First-principles data

Crystal	Space group	System	Functional	Remark	Result
4H-SiC	P63mc	Si on C's site next to Si on C's site, in its lowest form at each charge	DFT (r2SCAN)	its two charges lie on unlike sites or axes; not checked against measurements	donor level (+/0) above E_v 0.88 eV; dε(+1/0)/dP, referenced to the VBM 11 meV/GPa; pressure dependence of the (+1/0) level depth below E_C, d(E_C − E_T)/dP -9 meV/GPa
gallium nitride (GaN)	-	O_{N}–Mn_{Ga} complex, most favourable atomic arrangement for each defect charge	DFT (r2SCAN)	not checked against measurements	donor level (+/0) above E_v 0.90 eV; dε(+1/0)/dP, referenced to the VBM 10 meV/GPa; pressure dependence of the (+1/0) level depth below E_C, d(E_C − E_T)/dP 25 meV/GPa
Zn4SeS3	P-43m	Au_{i} defect, ordered alloy	DD-RSH-CAM	a lower state may be missing; spin-orbit coupling matters here, and is left out; less sure for a partly filled d or f shell; this method missed its lab check	transition level (+/−) above E_v 3.19 eV; transition level (+/−) below E_c 0.52 eV
alpha-quartz SiO2	P3221	Ge on Si's site next to Zr on Si's site, net spin 0 μB at charge 0 and 1 μB at charge -1	DD-r²SCAN	the same atoms are lower as another defect; the pair isn't bound at some charges	acceptor ionization energy (0/−) 8.68 eV; acceptor level (0/−) below E_c 1.90 eV
Si2N2O	Cmc21	vanadium (V, which isn't a vacancy) on Si's site, in its lowest form at each charge	hybrid DFT (HSE06)	not checked against measurements	donor level (+/0) above E_v 1.61 eV; dε(+1/0)/dP, referenced to the VBM 25 meV/GPa; pressure dependence of the (+1/0) level depth below E_C, d(E_C − E_T)/dP 33 meV/GPa
monoclinic hafnia	P21/c	Ta_{Hf}–Al_{Hf} complex, most favourable atomic arrangement for each defect charge	hybrid DFT (HSE06)	the pair may not be bound; its two charges lie on unlike sites or axes; not checked against measurements	double acceptor level (−/2−) above E_v 5.37 eV; dε(-1/-2)/dP, referenced to the VBM 21 meV/GPa; pressure dependence of the (-1/-2) level depth below E_C, d(E_C − E_T)/dP -20 meV/GPa
an adatom of Al on free-standing monolayer SnO	-	-	r²SCAN+rVV10	the same atoms are lower as another defect; such values missed their lab check	double donor level (2+/+) above E_v -0.36 eV; double donor level (2+/+) below E_c 3.78 eV; vacuum-aligned ε(+2/+1) -6.22 eV; donor level (+/0) above E_v 0.92 eV; donor ionization energy (+/0) 2.49 eV; vacuum-aligned ε(+1/0) -4.93 eV
alpha-Al2O3	R-3c	Ge on Al's site, net spin 1 μB at charge 0 and 0 μB at charge -1	hybrid DFT (HSE06)	one charge is never the lowest (negative U)	acceptor ionization energy (0/−) 5.26 eV; acceptor level (0/−) below E_c 2.85 eV
wurtzite BeO	P63mc	Ta on Be's site	G0W0 from r²SCAN + r²SCAN relaxation energies	spin-orbit coupling matters here, and is left out; less sure for a partly filled d or f shell; an unsure finite-size correction; a charge may not be stable; the host's gap may be too narrow; not converged with the cell's size; not checked against measurements	triple acceptor level (2−/3−) above E_v 9.01 eV
rutile titanium dioxide	-	Ir_{Ti} defect, M_tot = 3 μ_B at q = +2, M_tot = 2 μ_B at q = +1	hybrid DFT (HSE06)	depends on the cell's size	double donor level (2+/+) above E_v 1.02 eV; double donor level (2+/+) below E_c 2.40 eV
single interstitial Rh atom in a-Al3O3N	-	ground-state site in each structural model, averaged over models	DFT (r2SCAN)	not checked against measurements; a learned potential made the glass	triple donor level (3+/2+) above E_v 0.18 eV; double donor level (2+/+) above E_v 0.91 eV; donor level (+/0) above E_v 2.17 eV; acceptor ionization energy (0/−) 2.46 eV
IGZO (InGaZnO4)	P2/m	Vac_{Ga}–Hf_{In} complex, ordered cations, on the In site with 6 O neighbours (mean 2.19 Å), spin 0 μB at q = +2 and 1 μB at q = +1, metastable configuration at q = +2 and +1	hybrid DFT (HSE06)	the same atoms are lower as another defect; the spin is unsure; may be a broken-symmetry spin state	double donor level (2+/+) above E_v 0.67 eV; double donor level (2+/+) below E_c 2.35 eV